First-principles data

We ran r²SCAN+rVV10 on ErICl2 (space group C2/m, monoclinic) and found that its mean electron effective mass is 0.90 m_e.